Calculated properties

With DFT (PBE), we obtain for tetragonal CeCr2Si2N (No. 123) a shear modulus of 114.5 GPa and a Young's modulus (Y) of 278 GPa. With r2SCAN meta-GGA, we obtain for K3PtO2 (C2/m) a volumetric mass density of 4.40 g/cm^3, a signed distance to the hull of all other phases (positive above) of 20 meV atom⁻¹ and a cohesive energy per atom of 3.41 eV/atom. Calculations on orthorhombic Ba4NiSbO8 (No. 65) with r2SCAN+U yield an E_form of -2.4 eV/atom. With DFT (PBE), we obtain for Rh3Sn (I4/mmm) a volume per atom of 15 A^3/atom. With r2SCAN meta-GGA, we obtain for orthorhombic Sr6CoInSi (No. 71) a volumetric mass density of 3.66 g/cm^3, a signed distance to the hull of all other phases (positive above) of 139 meV atom⁻¹, a cohesive energy per atom of 2.68 eV/atom and a DOS at E_F of 0.35 per eV per atom. Calculations on orthorhombic Sr2RhAs (No. 63) with r2SCAN meta-GGA yield an E_form of -0.8 eV/atom. Calculations on orthorhombic LaNiGa2 (No. 65) with r2SCAN+rVV10 yield a volumetric mass density of 7.17 g/cm^3, a signed distance to the hull of all other phases (positive above) of -5 meV atom⁻¹, a cohesive energy per atom of 4.48 eV/atom and a DOS at E_F of 0.64 per eV per atom. Calculations on orthorhombic CsZnScSe3 (No. 63) with r2SCAN meta-GGA yield a volume per atom of 28 A^3/atom. Calculations on Li4NiSbO6 (C2) with r2SCAN+U yield a theoretical minimum direct energy gap of 1.04 eV. With HSE06 hybrid DFT, we obtain for trigonal ZrBeAs2 (No. 156) a theoretical band gap of 0.0 eV. Calculations on Ce2RhIn8 (P4/mmm) with DFT (PBE) yield a volumetric mass density of 7.91 g/cm^3, a signed distance to the hull of all other phases (positive above) of -3 meV atom⁻¹, a cohesive energy per atom of 3.43 eV/atom and a DOS at E_F of 1.30 per eV per atom. With rev-vdW-DF2, we obtain for tetragonal BeSiO2F2 (No. 113) an E_form of -3.0 eV/atom. With r2SCAN meta-GGA, we obtain for monoclinic Sc2CoGe2 (No. 12) a volumetric mass density of 5.75 g/cm^3, a signed distance to the hull of all other phases (positive above) of 5 meV atom⁻¹, a cohesive energy per atom of 4.87 eV/atom and a DOS at E_F of 0.57 per eV per atom. With r2SCAN meta-GGA, we obtain for tetragonal GdMoGe (No. 129) a total magnetic moment per atom of 2.5 μB per atom. With HSE06 hybrid DFT, we obtain for rhombohedral Tl2AgI3 (No. 148) a theoretical minimum direct energy gap of 3.29 eV. Calculations on cubic Pd2HgIn (No. 221) with r2SCAN meta-GGA yield a bulk elastic modulus of 130 GPa.